solid C3H9NOSi (SMILES CC(C)=NO[SiH3]), molecular crystal, space group P21/c, 4 formula units per primitive cell
functional: rev-vdW-DF2
mean distance between bonded silicon and oxygen atoms: 1.703 Å
shortest intermolecular Si···O distance: 2.97 Å
closest approach of silicon atoms in different molecules: 3.81 Å
shortest intermolecular N···H distance: 2.55 Å

solid C10H30O3Si7 (SMILES C[Si]12O[Si]3(C)[Si](C)(C)[Si](C)(O1)[Si](C)(C)[Si](C)(O2)[Si]3(C)C), molecular crystal, space group C2/m, 2 formula units per primitive cell
functional: rev-vdW-DF2
mean distance between bonded silicon and oxygen atoms: 1.673 Å
mean distance between bonded silicon and carbon atoms: 1.889 Å
mean Si-Si bond length: 2.377 Å
closest approach of hydrogen atoms in different molecules: 1.94 Å
shortest intermolecular C···H distance: 2.73 Å
shortest intermolecular Si···H distance: 3.19 Å

solid Si12H12O18 (SMILES O1[SiH]2O[SiH]3O[SiH]4O[SiH]1O[SiH]1O[SiH](O2)O[SiH]2O[SiH]5O[SiH](O[SiH](O2)O3)O[SiH](O[SiH](O5)O1)O4), molecular crystal, space group Pbca, 8 formula units per primitive cell
functional: rev-vdW-DF2
mean distance between bonded silicon and oxygen atoms: 1.633 Å
closest approach of silicon atoms in different molecules: 3.94 Å
shortest intermolecular Si···H distance: 3.05 Å
shortest intermolecular Si···O distance: 3.35 Å

solid C12H28O4Si (SMILES CC(C)O[Si](OC(C)C)(OC(C)C)OC(C)C), molecular crystal, space group I41/a, 2 formula units per primitive cell
functional: rev-vdW-DF2
mean distance between bonded silicon and oxygen atoms: 1.641 Å
closest approach of hydrogen atoms in different molecules: 2.34 Å
shortest intermolecular C···H distance: 2.91 Å
shortest intermolecular O···H distance: 2.67 Å